When Cl at the coincidence interface of Ru(0001) with two sheets of graphene (one solute atom per 0.82 nm², matched at 13:16 surface cells, rotated by 13.9°, graphene strained by -1% and -1%) is calculated with RPBE+D4 (remark: the same calculation in r2SCAN missed its lab check; an idealized interface, with no sites tried inside the graphene; its dispersion energy is unsure; its electronic state is unsure), the Rice-Wang change in the work of separation per solute atom (negative if embrittling) (solute on the graphene fracture surface) is -0.13 eV. When an atom of ruthenium in place of silicon at the coherent boundary between the (001) face of C54 TiSi2 and the O-terminated (0001) face of α-quartz SiO2 (solute coverage of one atom per 0.59 nm², surface unit cells matched 1:1, relative rotation 0.1°, -2.9% and -3.4% strain on SiO2, a < b < c setting) is calculated with DFT (r2SCAN) (remark: this method missed its lab check; an idealized interface, with no sites tried inside the SiO2; may depend strongly on the coverage; the host has moments that may be an artifact; the conductor would break within itself first; the fracture surfaces are metastable; the bare oxygen-rich face may have a lower form), the Rice-Wang change in the work of separation per solute atom (negative if embrittling) (solute on the TiSi2 fracture surface) is -0.25 eV and the change in the work of separation per area (solute on the TiSi2 fracture surface) is -0.07 J/m². When H at the Σ11 (113)[1-10] symmetric tilt grain boundary in fcc Ag (one solute atom per 0.70 nm²) is calculated with RPBE (remark: only its sign in r2SCAN was checked against measurements), the Rice-Wang change in the work of separation per solute atom (negative if embrittling) (solute at its most stable site on either fracture surface) is -0.44 eV. When Al at the coincidence-site interface joining Rh(111) to TiN(001) (1.00 nm² of interface per solute atom, surface cell ratio 16:11, relative rotation 4.3°, residual TiN strain 2.4% / -0.8%) is calculated with RPBE (remark: the same calculation in r2SCAN missed its lab check; an idealized interface, with no sites tried inside the TiN), the Rice-Wang change in the work of separation per solute atom (negative if embrittling) (solute on the TiN fracture surface) is 3.06 eV. When Ti substituting for Ni at the (111) twin boundary in MnP-type NiSi (one solute atom per 1.14 nm²) is calculated with RPBE (remark: not checked against measurements; may depend strongly on the coverage; the cut leaves faces that lie above the crystal's plain ones), the Rice-Wang change in the work of separation per solute atom (negative if embrittling) (solute at its most stable site on either fracture surface) is -0.23 eV. When Bi at the Σ3 (111)[1-10] symmetric tilt grain boundary of bcc Mo (solute concentration at the boundary of 1 atom/0.69 nm²) is calculated with RPBE (remark: only its sign in r2SCAN was checked against measurements), the Rice-Wang change in the work of separation per solute atom (negative if embrittling) (solute at its most stable site on either fracture surface) is -2.73 eV. When S on Al sites at the coincidence-matched interface of N-terminated wurtzite AlN(000-1) with Al3Sc(111) (1.16 nm² of interface per solute atom, surface cell ratio 4:13, relative rotation 13.9°, residual AlN strain 3.2% / 3.2%) is calculated with DFT (PBEsol) (remark: the same calculation in r2SCAN missed its lab check; an idealized interface, with no sites tried inside the AlN; the conductor would break within itself first; the fracture surfaces are metastable), the Rice-Wang change in the work of separation per solute atom (negative if embrittling) (solute on the Al3Sc fracture surface) is -1.27 eV. We ran DFT (r2SCAN) on P on a Cu site at the metastable structure of the coincident-site interface of θ-CuAl2(001) (Al termination) with WC-type TaN(0001) (Ta termination) (1.08 nm² of interface per solute atom, surface cell ratio 3:15, relative rotation 15°, residual TaN strain 0.1% / -3.7%) (remark: this method missed its lab check; an idealized interface, with no sites tried inside the TaN; the clean interface may be only metastable; the fracture surfaces are metastable; a lower, rearranged form isn't counted; the host has moments that may be an artifact; the conductor would break within itself first) and found that its Rice-Wang change in the work of separation per solute atom (negative if embrittling) (solute on the CuAl2 fracture surface) is -0.43 eV and its change in the work of separation per area (solute on the CuAl2 fracture surface) is -0.06 J/m². When interfacial Mg at coincident Ru(0001)/w-AlN(000-1) (N-terminated) (0.76 nm² of interface per solute atom, surface cell ratio 4:3, relative rotation 30°, residual AlN strain 0.5% / 0.5%) is calculated with DFT (PBEsol) (remark: the same calculation in r2SCAN missed its lab check; an idealized interface, with no sites tried inside the AlN), the Rice-Wang change in the work of separation per solute atom (negative if embrittling) (solute on the Ru fracture surface) is -0.06 eV. When Pd at the Ir/SiO2 coincidence phase boundary, (111) plane of Ir against the O-terminated (0001) plane of α-quartz SiO2 (0.83 nm² of interface per solute atom, surface cell ratio 13:4, relative rotation 13.9°, residual SiO2 strain -0.4% / -0.4%) is calculated with DFT (r2SCAN) (remark: this method missed its lab check; an idealized interface, with no sites tried inside the SiO2; the partner has distorted; the fracture surfaces are metastable; the bare oxygen-rich face may have a lower form), the Rice-Wang change in the work of separation per solute atom (negative if embrittling) (solute on the Ir fracture surface) is 0.38 eV and the change in the work of separation per area (solute on the Ir fracture surface) is 0.07 J/m². When Co at the Rh(111)/TaN(0001) coincidence interface with N-terminated WC-type TaN (1.00 nm² of interface per solute atom, surface cell ratio 16:13, relative rotation 13.9°, residual TaN strain 1.5% / 1.5%) is calculated with RPBE (remark: the same calculation in r2SCAN missed its lab check; an idealized interface, with no sites tried inside the TaN; the fracture surfaces are metastable), the Rice-Wang change in the work of separation per solute atom (negative if embrittling) (solute on the TaN fracture surface) is 0.36 eV. We ran RPBE on Ti substituting for W at the coincidence interface of tetragonal WSi2(110) with Ti-terminated TiN(111) (0.71 nm² of interface per solute atom, surface cell ratio 4:9, relative rotation 0.2°, residual TiN strain 1.2% / 0.4%) (remark: the same calculation in r2SCAN missed its lab check; an idealized interface, with no sites tried inside the TiN; the conductor would break within itself first) and found that its Rice-Wang change in the work of separation per solute atom (negative if embrittling) (solute on the TiN fracture surface) is 2.13 eV.